rev-vdW-DF2 run on Ge2I3S2Sb [No. 63], P = 1 GPa finished: calculated lowest direct bandgap = 0.746 eV
r2SCAN meta-GGA run on AlB3Sb4 [P-43m] (remark: doubtful: the gap is so narrow that the bands may be crossed or inverted) finished: calculated lowest direct bandgap = 0.073 eV
GGA-PBE run on Co3P2Si [No. 36] finished: ΔHf = -0.5 eV/atom
AM05 run on BaLaO6RuSr [No. 146], -4.5% biaxial strain in (0001), no Poisson relaxation finished: magnetic moment = 0.3 μB per atom
SevenNet-l3i5 (machine-learned potential) run on AgCuN [P-6m2] finished: ΔHf = 0.7 eV/atom
HSE06@PBE run on ordered In0.5Ga0.5Se0.75Te0.25, atomically thin sheet, +0.75% equibiaxial in-plane strain finished: calculated E_gap = 1.8 eV
GGA-PBEsol run on KBiHf2O6 [Amm2] finished: atomic volume = 14 Å3/atom
DFT-LDA run on HfZr3C2N2 [Cm], -1.5% biaxial strain in the (001) plane (remark: doubtful: the k-mesh, or the interpolation on it, may be too coarse) finished: mean density of states in a window of roughly ±0.2 eV centred on EF = 0.248 states/eV per atom